First-principles data

Within r2SCAN+SOC, a neutral S-on-Sn antisite (site 1 of 4) in Sn4S7Te in Pm (24-atom cell) is found to have a near-Fermi-level density of states (DOS, window half-width ≈ 0.4 eV) of 0.097 states/eV per atom.